Compound	Space group	System	Theory	Remark	E_form [eV atom⁻¹]
CNNbTa	P3m1	SL with (m, n) = (2, 2)	WC	doubtful: it includes the strain energy of another functional's geometry	-0.80
Li2Mg2BiAs	P4mm	1 + 1 superlattice	r2SCAN+rVV10	doubtful: it includes the strain energy of another functional's geometry	-0.58
chalcopyrite copper thiogallate	I-42d	-	PET-OMAD-S (machine-learned potential)	-	-0.62
HfS8Sn3	R-3m	-	r2SCAN meta-GGA	-	-0.78
Ni7Sn4	P-6m2	-	DFT (PBE)	-	-0.17
Al2GaP3	P3m1	-	DFT (PBEsol)	-	-0.52
AlInGa2N2As2	Pmm2	2 + 2 superlattice	MACE-MPA-0 (machine-learned potential)	doubtful: it relaxed to a cell whose proportions differ from the given one's by over 8%	-0.23
AgAuCs2O2	Amm2	SL with (m, n) = (2, 2)	DFT (PBE)	-	-0.79